[CCSD(T)//ωB97X-D3(BJ)] the gas-phase dissociative electron attachment e⁻ + ZrCpH2 → ZrCpH + H⁻ (remark: not checked against measurements): thermochemical reaction threshold ΔE(0 K) = 2.26 eV
[PBE0-D3(BJ)//ωB97X-D3(BJ)] dissociative ionization of gaseous RuCl3(OH) by electron impact to give RuCl3 + OH⁺ + 2 e⁻ (remark: not checked against measurements): thermochemical reaction threshold ΔE(0 K) = 15.46 eV
[ωB97M-V//ωB97X-D3(BJ)] gas-phase dissociative ionization e⁻ + MeOCH2CH2OMe → CH3OCH2CH2OCH2⁺ (rearranged) + H + 2 e⁻, parent molecule: 1,2-dimethoxyethane: thermochemical reaction threshold ΔE(0 K) = 10.19 eV
[ωB97M-V//ωB97X-D3(BJ)] the gas-phase dissociative electron attachment e⁻ + SH → S + H⁻ (remark: not checked against measurements): thermochemical reaction threshold ΔE(0 K) = 2.91 eV